{"formula": "alpha-quartz silica", "sg": "P3₂21, no. 154", "case": "H–Ga complex (Hᵢ–Ga_Si), charge +1, spin 1/2, about C1 symmetry, nucleus: H with 1 O at 0.98 Å, part of the defect, 3.49 Å from the atom with the most spin", "xc": "DD-PBE0 on HSE06 geometries", "remark": "HSE06, which gave the structure, may spread the hole too far", "isotropic ¹H HFCC a_iso [MHz]": 0.09, "electron–nuclear dipolar coupling A_dip of ¹H (A∥ = A_iso + 2A_dip) [MHz]": 1.56, "site spin magnetisation (Voronoi-cell integration) [electrons]": 0.000}
{"formula": "hafnium oxide (HfO₂)", "sg": "Pca2₁, no. 29", "case": "interstitial H atom (Hᵢ), charge 0, spin 1/2, about C1 symmetry, nucleus: H with 1 O at 1.05 Å and 3 Hf at 2.30 to 2.54 Å, part of the defect and with the most spin", "xc": "HSE", "remark": "this charge is never the stable one; the electron may be partly the host's own", "isotropic ¹H HFCC a_iso [MHz]": 52.6, "electron–nuclear dipolar coupling A_dip of ¹H (A∥ = A_iso + 2A_dip) [MHz]": 22.3, "site spin magnetisation (Voronoi-cell integration) [electrons]": 0.282, "s-orbital spin population in the atom's PAW sphere [electrons]": 0.015, "integrated p spin density inside the atomic PAW sphere [electrons]": 0.018}